DFT results

compound	symmetry	case	method	remark	result
diamond cubic Si	-	O–S complex (O_i–S_Si), total magnetic moment 1 μB for q = +1 and 0 μB for q = 0, metastable configuration at q = 0	r²SCAN	such barriers missed their lab check, and real ones can be far lower	Marcus capture barrier (electron capture at charge +1) 0.01 eV; Marcus capture barrier (hole capture at charge 0) 1.78 eV
β-Ga2O3	C2/m	Sr on Ga's site, on the Ga site with 6 O neighbours at a mean 2.00 Å, net spin 2 μB at charge +1 and 1 μB at charge 0, in a metastable form at charge 0	HISS	the same atoms are lower as another defect; such barriers missed their lab check, and real ones can be far lower	Marcus capture barrier (electron capture at charge +1) 1.45 eV